SrLa7Zr6N14 (space group R-3, no. 148), (2-1-13) surface by r2SCAN meta-GGA => γ_surf 1.1 J/m^2
Y6N5 (space group C2/m), (131) surface by r2SCAN meta-GGA => r²SCAN adsorption energy E_ads of molecularly adsorbed H2 -0.10 eV
Sr3SnNb8O24 (space group C2, no. 5) by HSE06 hybrid DFT => calculated energy gap 3.1 eV
GdAg7V8O8F32 (space group P1) by r2SCAN meta-GGA => calculated energy gap 0.0 eV
Al2SnSi2O8 (space group P-3) by r2SCAN meta-GGA => crystal density 3.35 g/cc, E_compound − E_competing phases 62 meV atom⁻¹, cohesive energy E_c 6.09 eV/atom
HfSnO4 (space group Pnc2) by r2SCAN+rVV10 => incompressibility 193 GPa
CaMgGe3 (space group Pm-3n, no. 223), (221) surface by r2SCAN meta-GGA (remark: perhaps lowered by a distortion) => γ_surf 0.4 J/m^2
LaCo2Al9 (space group P6/mmm, no. 191), (21-30) surface, no spin by r2SCAN meta-GGA => γ_surf 1.5 J/m^2
SmCoGa5 (space group P4/mmm, no. 123), (112) surface, no spin by r2SCAN meta-GGA => E_vac − E_F 4.1 eV
Li2CdGeO4 (space group I-42m, no. 121) by HSE06 hybrid DFT => calculated minimum vertical gap between the valence and conduction bands 4.09 eV
Mg2In2Se5 (space group R3m) by r2SCAN+rVV10 => volume per atom 26 A^3/atom
Na2MgAlGe2 (space group P-4m2, no. 115), (001) surface by r2SCAN meta-GGA => r²SCAN adsorption energy E_ads of molecularly adsorbed H2O -0.53 eV